a mean-field microkinetic model on optB88-vdW//rev-vdW-DF2 (worse than guessing on published processes) run on thermal ALD of RuAl on Al-terminated RuAl(100) from Ru(EtCp)2, then AlH(CH3)2, doses: 10 Pa for 2 s then 100 Pa for 10 s, with 5 s purges (remark: this model missed its lab check; depends on steps whose barriers are unknown; the model has no sink for the precursor's carbon, so any that stays limits growth; the cycles deposit an excess of the co-reactant's metal, with solid C favoured; the co-reactant alone keeps depositing its own metal) finished: net Ru deposition per ALD cycle at 400 °C = 0.00 atoms/nm²
transition-state theory on RPBE with r2SCAN+rVV10's prefactor run on single W adatom on Au-substituted Ru(0001) (Au in 1/4 of the top layer) (remark: not checked against measurements; the added element's arrangement is assumed) finished: site-to-site jump frequency per path along the easiest direction at 25 °C = 1.2e-22 s⁻¹, site-to-site jump frequency per path along the easiest direction at 100 °C = 9.4e-16 s⁻¹, site-to-site jump frequency per path along the easiest direction at 250 °C = 6.7e-08 s⁻¹, site-to-site jump frequency per path along the easiest direction at 400 °C = 0.0015 s⁻¹
binary-encounter-Bethe (BEB) theory on G0W0 levels//ωB97X-D3(BJ) run on gaseous ZrO(OH), name: hydroxooxozirconium (remark: not checked against measurements) finished: total electron ionization (EI) cross-section maximum = 9.16 Å², position of the maximum in the electron ionisation cross-section = 76 eV
HSE06 ΔSCF on r2SCAN+rVV10 geometries run on α-cristobalite SiO2(101) with 4.9 single silanols per nm², N atom (in C2H9N2Si; bonded to 2 H and Si; accepting an H bond from O, donating an H bond to O) of the adsorbed product of the step O-SiH(NMe2)2* + NH3 → O-SiH(NH2)(NMe2)* + HNMe2 (earlier: SiH(NMe2)3 binds at O-H and loses NMe2 as HNMe2), coverage 0.61 per nm² (remark: its lab check passed, but had no case like this; the product may have lower forms) finished: binding energy E_b of the nitrogen 1s level with respect to the vacuum level of the surface without adsorbates (calibrated to one measured line) = 404.83 eV